Computed values

With LAK, we obtain for SnSi₃Ge₄ (space group Amm2) (remark: doubtful: it includes the strain energy of another functional's geometry) an energy of formation of 0.10 eV per atom.
Calculations on scandium lead bismuth oxide (ScPb₂BiO₆) (space group Fm-3m) with r²SCAN+rVV10 (remark: doubtful: it includes the strain energy of another functional's geometry) yield an energy of formation of -1.83 eV per atom.
Calculations on Na₆CS (space group P-6m2) with PBE yield an energy of formation of 0.13 eV per atom.
With PET-OMAD-S (machine-learned potential), we obtain for Nb₃AsP₂ (space group C2) an energy of formation of -0.98 eV per atom.